At the r2SCAN level, a (111)-oriented FCC Rh surface with one O atom adsorbed at the same site in every primitive surface cell (minimal surface repeat unit) (remark: the layer's order was imposed) shows a d_Rh-O (mean, added atom–substrate bonds) of 1.93 angstrom.